Within HSE06, Fe6PdPt3Ni4 (P1) (remark: doubtful: it includes the strain energy of another functional's geometry) is found to have a formation energy of -0.30 eV/atom.
tetragonal ZrV4C4 (I4/m) was studied in PBEsol+DMFT, where its maximum long-time d-shell magnetic moment in the paramagnetic phase equals 0.111 μB, its highest instantaneous on-site magnetic moment of the d electrons equals 1.733 μB and its m*/m_band equals 1.159.